Calculated properties

tetragonal Cr-Co-Pt compound CrCoPt₂ (P4/mmm), +1.5% biaxial strain in the (001) plane / HSE06 / theoretical bandgap 0.00 eV
In2Ga3Al3As8 (P3m1), P3m1 order with 20% unlike pairs / HSE06 / theoretical bandgap 1.15 eV
rhombohedral Y-Ir-Pd compound Y₂IrPd₃ (R-3m), at 12 GPa / HISS / theoretical bandgap 0.00 eV
Co2PdAl4 (Imm2) / OFR2 / theoretical bandgap 0.00 eV
monoclinic yttrium silver selenide (YAgSe₂) (C2/m) / HSE06 / theoretical bandgap 2.66 eV
lead iodide (PbI₂), atomically thin sheet / LDA / theoretical bandgap 2.46 eV
trigonal W₂MoS₅Te (P3m1) / HSE06+D3(BJ) / theoretical bandgap 0.72 eV
trigonal Ir-Ru compound Ir₅Ru₇ (P3m1) / HSE06 / theoretical bandgap 0.00 eV
tetragonal Ba-Sr-Y compound BaSr₄Y₄ (I4/mmm), on the lattice of BaSr4Ca4 / r2SCAN / theoretical bandgap 0.00 eV
tetragonal Ta-Tc-Ir-Al compound TaTcIrAl (P4₂/mmc) / r2SCAN / theoretical bandgap 0.00 eV
monoclinic Hf₂Se₅S (Pm) / HSEsol / theoretical bandgap 0.91 eV
Ba2ScBiSn2O9 (Cmmm) / BLYP / theoretical bandgap 2.22 eV